Simulation summary

formula; space group; theory; remark; top optical phonon [cm⁻¹]
Ti₂ZnAl; P4/mmm, No. 123; DFT-PBEsol; without LO-TO splitting; 312
Ti2Ru3Ga; P4/mmm; DFT-PBEsol; without LO-TO splitting; 347
TiCo4Ge6; I-42m; DFT-PBEsol; without LO-TO splitting; 353
CdZn2STe2; Imm2; DFT-PBEsol; without LO-TO splitting; 254
Y₂CuGa; P4/mmm, No. 123; DFT-PBEsol; without LO-TO splitting; 160
La₅YAs₆; C2/m, No. 12; PET-OMAD-S (machine-learned potential); without LO-TO splitting; 160
CdHg2SeTe2; Imm2; MACE-MPA-0 (machine-learned potential); without LO-TO splitting; 149
Hf3WC4; C2/m; PET-OMAD-S (machine-learned potential); without LO-TO splitting; 689